Na2BaAg2Sb2 (R-3m)
functional: hybrid DFT (HSE06)
calculated minimum direct band gap: 0.79 eV
calculated E_g (with SOC): 0.12 eV
calculated smallest direct gap including spin–orbit coupling (SOC): 0.62 eV

AgPt6W (P4/mmm)
functional: DFT (r2SCAN)
elastic tensor component C11: 342 GPa
elastic tensor component C12: 199 GPa
elastic tensor component C13: 212 GPa
elastic tensor component C33: 328 GPa
elastic tensor component C44: 111 GPa
elastic tensor component C66: 97.9 GPa